Computed values

At the r2SCAN level, EuSiB<sub>2</sub>O<sub>6</sub> (P1) (remark: the magnetic order is undecided) shows a largest atomic magnetic moment of 6.80 Bohr magnetons, a net magnetization of 0.80 T and an energy by which FM order is favored over the best competing order of 0.0 meV per magnetic atom.
At the r²SCAN+U level, SmNiO<sub>3</sub>H (Pmc2<sub>1</sub>) (remark: 4f moments left out) shows a largest atomic magnetic moment of 1.64 Bohr magnetons, a net magnetization of 0.00 T and an energy by which FM order is favored over the best competing order of -71 meV per magnetic atom.
At the PBE level, GdMgAu2 (Fm-3m) shows a largest atomic magnetic moment of 6.97 Bohr magnetons, a net magnetization of 0.00 T, an absolute spin polarisation at the Fermi level of 0.0 % and an energy by which FM order is favored over the best competing order of 0.0 meV per magnetic atom.
At the r2SCAN level, VCr<sub>4</sub>MnS<sub>8</sub> (P2/m) shows a largest atomic magnetic moment of 4.22 Bohr magnetons, a net magnetization of 0.00 T and an energy by which FM order is favored over the best competing order of -73 meV per magnetic atom.
According to r²SCAN+U+rVV10, FeMnF<sub>4</sub> (I4<sub>1</sub>md) has a largest atomic magnetic moment of 4.21 Bohr magnetons, a net magnetization of 0.00 T and an energy by which FM order is favored over the best competing order of -22 meV per magnetic atom.
At the r2SCAN level, OsKCs<sub>2</sub>O<sub>6</sub> (Imm2) shows a largest atomic magnetic moment of 0.50 Bohr magnetons and a net magnetization of 0.06 T.
According to r2SCAN, VO<sub>2</sub> (vanadium dioxide) (P2<sub>1</sub>/c) has a largest atomic magnetic moment of 1.04 Bohr magnetons, a net magnetization of 0.40 T, an absolute spin polarisation at the Fermi level of 100 % and an energy by which FM order is favored over the best competing order of 18 meV per magnetic atom.
At the r2SCAN level, Cr<sub>3</sub>Al<sub>3</sub>P<sub>2</sub>Te<sub>6</sub> (R-3m) shows a largest atomic magnetic moment of 2.99 Bohr magnetons, a net magnetization of 0.00 T and an energy by which FM order is favored over the best competing order of -14 meV per magnetic atom.